Computed values

tetragonal Ti2ZnIn (P4/mmm, #123), (001) facet by r2SCAN meta-GGA -> surface energy σ 1.97 J m-2
C6N4 (P21/c), (20-1) surface by r2SCAN+rVV10 -> surface energy σ 0.17 J m-2
triclinic La27WPt17 (P1, #1), (11-1) facet by r2SCAN meta-GGA -> surface energy σ 0.84 J m-2
orthorhombic Ba2Nd2Fe4O11 (Cmmm, #65), (010) facet by r2SCAN meta-GGA (remark: may be polar) -> surface energy σ 1.07 J m-2
orthorhombic Nb12InSn3 (Pmmm, #47), (011) facet by DFT (PBEsol) -> surface energy σ 2.13 J m-2
tetragonal Ag2FeSnSe4 (I-4, #82), (112) facet by r2SCAN meta-GGA (remark: may be polar) -> surface energy σ 0.36 J m-2
orthorhombic TaPt3 (Pmmn, #59), (021) facet by r2SCAN+rVV10 -> surface energy σ 2.61 J m-2
orthorhombic CuAlSeS (I212121, #24), (011) facet by r2SCAN+rVV10 -> surface energy σ 0.70 J m-2
BaLa2PdO5 (P4/mbm), (111) surface by r2SCAN meta-GGA (remark: may be polar) -> surface energy σ 1.31 J m-2
La2WN3 (C2/m), (010) surface by r2SCAN meta-GGA -> surface energy σ 0.89 J m-2
Ag3V4O12 (P1), (001) surface by r2SCAN+U+rVV10 -> surface energy σ 0.52 J m-2
Lu15BiO16Se8 (Cm), (120) surface by r2SCAN meta-GGA -> surface energy σ 0.73 J m-2
hexagonal InGaSe3 (P61, #169), (11-20) facet by r2SCAN meta-GGA -> surface energy σ 0.34 J m-2
rhombohedral Sc8C3N (R-3m, #166), (01-12) facet by r2SCAN meta-GGA -> surface energy σ 1.23 J m-2
Ta5Ge3 (I4/mcm), (112) surface by r2SCAN+rVV10 -> surface energy σ 2.27 J m-2
triclinic NaSr2Si3O8(OH) (P-1, #2), (100) facet by r2SCAN meta-GGA -> surface energy σ 0.62 J m-2
cubic W3Re (Pm-3n, #223), (310) facet by r2SCAN meta-GGA -> surface energy σ 3.63 J m-2
cubic NdCu4Ag (F-43m, #216), (110) facet by r2SCAN meta-GGA -> surface energy σ 1.47 J m-2
Cu8Ge (I4/mmm), (411) surface by DFT (PBEsol) -> surface energy σ 1.59 J m-2
monoclinic ZrTa11Si24 (C2, #5), (11-1) facet by r2SCAN meta-GGA -> surface energy σ 2.12 J m-2
orthorhombic PrNiSi2 (Cmcm, #63), (100) facet, no spin by DFT (PBEsol) -> surface energy σ 1.66 J m-2
cubic Ca3Rh4Sn4 (I-43m, #217), (100) facet by r2SCAN meta-GGA -> surface energy σ 1.19 J m-2
hexagonal Ba3MgTa2O9 (barium magnesium tantalum oxide) (P63/mmc, #194), (11-20) facet by r2SCAN meta-GGA -> surface energy σ 1.04 J m-2
Ti3AlC2 (P63/mmc), (10-10) surface by r2SCAN meta-GGA -> surface energy σ 2.14 J m-2